{"compound": "Ca2CoNiSi6", "space_group": "Amm2", "method": "derived from the RPA on formation and cohesion (on PBEsol's orbitals)", "RPA formation energy per Ca atom [eV]": -1.99}